First-principles data

crystal  space group  system  theory  remark  ionization energy [eV]
Cl6Cs2Ti  Fm-3m, #225  (111) surface, 5.9 Å thin film  HSE06 hybrid DFT  -  7.60
GeO4Sn3  P21, #4  2D sheet, 1 layer thick  revTPSS  doubtful  5.20